Calculations on calcium pyrotantalate (Ca2Ta2O7) (Fd-3m, cubic) (ε_[111] = -1.5%, uniaxial) with DFT-PBEsol yield a static dielectric constant of 63.7. Measurements on unstrained Ca2Ta2O7 (monoclinic weberite polytype) find a static permittivity of 22.6 (ceramic, microwave frequency, corrected for porosity).
With HSE12, we obtain for Nb2S5 (P21/m, monoclinic) a calculated band gap of 1.41 eV.
With DFT-PBEsol, we obtain for GaAuSe2 (P42/m, tetragonal) (under biaxial strain of +2% in the (110) plane, other dimensions fixed) an energy relative to the unstrained cell of 2.590 meV/atom and a mean in-plane stress, positive in tension of 0.684 GPa.
With PET-OMAD-S (machine-learned potential), we obtain for GaIn2As2Sb (Cm, monoclinic) a volume of 28.2 Å³/atom.
Calculations on Al2In2P3Sb (Cm, monoclinic) with DFT (LDA) (remark: doubtful: it includes the strain energy of another functional's geometry) yield a formation energy of -0.30 eV/atom.
With r²SCAN+rVV10, we obtain for AgSnSb (F-43m) (+2.25% uniaxial strain along [001]) a volume of 26.0 Å³/atom.
Calculations on δ-WN (P-6m2) (+3.6% shear strain between [1-100] and [11-20]) with hybrid DFT (HSE06) (remark: without LO-TO splitting) yield a highest zone-center phonon of 495 cm-1.
Calculations on Ba2NF (R-3m, rhombohedral) (+0.8% equibiaxial strain in (0001)) with BLYP yield a calculated band gap of 1.27 eV.